First-principles data

HSE06 on r2SCAN+rVV10 geometries run on a parallel bilayer of MoS2 in AbA BcB stacking, at +4% biaxial strain, sites lettered from the bottom, anions in capitals (remark: not checked against measurements) finished: VB splitting at K (top two bands) = 65 meV, mean on-site electrostatic potential of the top layer with respect to that of the bottom layer = -60.4 mV
PBE0-D3(BJ)//ωB97X-D3(BJ) run on the gas-phase dissociative ionization e⁻ + WCl5(SMe) → WCl4(SMe) + Cl⁺ + 2 e⁻ (remark: not checked against measurements) finished: thermochemical reaction threshold ΔE(0 K) = 14.87 eV
r²SCAN run on V2AlC in P63/mmc, interstitial Si (remark: not checked against measurements) finished: impurity formation energy of Si with μ_Si = E_bulk(Si) = 3.11 eV
ωB97X-D3(BJ) run on gaseous BaF2⁺, doublet, cation of: barium difluoride finished: centre-to-ligand Ba–F distance = 2.328 Å, bond angle ∠(F–Ba–F) = 49 degrees
r2SCAN ΔSCF on r2SCAN+rVV10 geometries run on Mo(110)-(2×1) with 0.5 ML of O in threefold hollow sites, Hf atom (bonded to 4 Cl, and to 2 O of the surface) of intact adsorbed HfCl4, areal coverage of 0.89 per square nanometer (remark: its lab check passed, but had no case like this; its calibration, in a metal, may not carry over; at best metastable, as a reacted form is lower; less sure for a transition metal in a compound) finished: Hf 4f7/2 core-level binding energy relative to E_F (calibrated against one experimental peak) = 16.76 eV
rev-vdW-DF2//r2SCAN+rVV10 run on Cl adsorbed on clean Pd(110), coverage 7.0 nm⁻², reaction Cl(g) → Cl(surface), surface area of 0.86 nm² per cell (remark: r2SCAN+rVV10 missed its lab check; its electronic state is in doubt; r2SCAN+rVV10's magnetism here may be an artefact) finished: average ΔE of reaction over the coverage range from zero to the present coverage = -3.18 eV
r2SCAN+rVV10 run on t-BaTiO3(001) (space group P4mm) between TiC(001) electrodes in short circuit, 17 cation planes thick, ending in TiO2, rock-salt TiC strained to fit the film, abrupt single-domain model, planes counted from the interface that the polarization points away from (remark: not checked against measurements; the electrode is strained by up to 8.2%) finished: out-of-plane polar cation–anion displacement in cation layer 1 = 0.12 Å, out-of-plane polar cation–anion displacement in cation layer 2 = 0.04 Å, out-of-plane polar cation–anion displacement in cation layer 3 = 0.09 Å, out-of-plane polar cation–anion displacement in cation layer 4 = 0.07 Å, out-of-plane polar cation–anion displacement in cation layer 5 = 0.09 Å, out-of-plane polar cation–anion displacement in cation layer 6 = 0.07 Å
r²SCAN run on a-InGaZnO4 cooled at a rate of 270 × 10¹² K/s, O atom (bonded to 1 In and 2 Ga; 3.21 Å from the defect) at an O vacancy holding one H (charge +1; as H on metal; the missing O was bonded to 2 In, 1 Ga and 1 Zn; nearest metals Ga at 1.8 Å, In at 2.2 Å, In at 2.3 Å, Zn at 2.4 Å and In at 3.6 Å) (remark: not checked against measurements; a learned potential made the glass; without the cell's charged background, about 0.2 eV higher per unit of positive charge; with the core hole its sign may differ) finished: O 1s XPS binding energy shift (initial-state approximation) referenced to the mean of all O sites in the defect-free film = 0.15 eV, change in the atom's initial-state O 1s binding energy on introducing the defect = 0.06 eV
transition-state theory on rev-vdW-DF2//r2SCAN+rVV10 run on non-crystalline SiO2 with 4.1 surface OH groups per square nanometer, reaction C8H11O2Si* + H* → C6H6 + C2H6O2Si* at a full inhibitor layer of trimethoxy(phenyl)silane (bound by SiPh(OMe)3 + H* → SiC8H11O2* + CH4O; 2.1 per nm²), A = 1.45 nm² per cell (remark: r2SCAN+rVV10 missed its lab check on layers' densities and losses; one patch of a glass that a learned potential made; the slab has a lower form) finished: log10 of the net rate per site in s⁻¹ at 150 °C, ignoring competing reactions = -7.3, log10 of the net rate per site in s⁻¹ at 250 °C, ignoring competing reactions = -3.5, log10 of the net rate per site in s⁻¹ at 350 °C, ignoring competing reactions = -1.0, log10 of the net rate per site in s⁻¹ at 450 °C, ignoring competing reactions = 0.9
RPBE//rev-vdW-DF2 run on H atom transfer from adsorbed CHCHCHC to the Si-terminated NbSi2(10-12) surface, leaving CCHCHC* finished: reaction barrier measured from the adsorbed reactant = 0.90 eV
rev-vdW-DF2 run on CoBr2 in P-3m1 (remark: open d shells are described poorly without a U; only collinear orders in a small cell were searched) finished: net moment m per formula unit = 3 μ_B, largest site-resolved magnetic moment = 2.46 μ_B; vs experimental value: ordered moment = 2.8 μB (hexagonal, for Co, neutron diffraction)
DD-RSH-CAM run on tetragonal GeSi3 in P-4m2, tetragonal, Cd(Si), ordered alloy, Wyckoff position 2g with 2 Si and 2 Ge neighbors at an average distance of 2.38 Å (remark: this charge state isn't settled) finished: nearest-neighbour Cd–Si distance, charge state +1 = 2.50 Å, displacement of Cd from the lattice site in charge state +1 = 0.12 Å